First-principles data

Crystal, Space group, Theory, Result
Cr₄FeZr₉, No. 194, r2SCAN, "bandwidth of hyperbolic dispersion 0.00 eV; CIE 1976 a,b chroma 4; lightness in CIE L*a*b* colour space 79.8; CIELAB red–green component 1; b* 4; minimum ħω_p over polarizations 1.50 eV"
Rb2Cu2SnTe4, Fmm2, r2SCAN, net spin moment 0.00 μB per atom
ScRuB4, Cmmm, r2SCAN, formation energy from the elements -0.68 eV/atom
CoSb₂Ti₅, No. 140, r2SCAN, bulk modulus B 118 GPa
O₇Te₃Tl₂, No. 2, HSE06, formation energy from the elements -0.91 eV/atom
Li₂Se₄SiZn, No. 82, r²SCANh, ε_∞ 4.87; wavenumber of the lowest optical phonon at the Γ point 72 cm⁻¹; highest zone-centre vibrational frequency including the LO shift 448 cm⁻¹
ordered Hg₀.₂Cd₀.₈Te, No. 160, a fit to the RPA's screening (on r²SCAN's bands), range-separation parameter 1.11 Å⁻¹
Cu2InAlSe2S2, P1, strained cells' stresses (r²SCAN), longitudinal modulus used as AMSET input 112 GPa